First-principles data

formula & case & theory & remark & ΔG⦵ at 25 °C [kJ/mol] \\
\hline
aqueous conversion of [Ba(C2H4NO2)(H2O)8]⁺ (capped square antiprismatic, singlet, ligand bound by 1 carboxyl O) to [Ba(C2H4NO2)(H2O)6]⁺ (capped trigonal prismatic, singlet, ligand bound by 1 carboxyl O) & balanced by liquid water; ligand, in any protonation state: glycinate & PBE0-D3(BJ)/SMD//B3LYP-D4 with no outer waters & not checked against measurements & -10.6 \\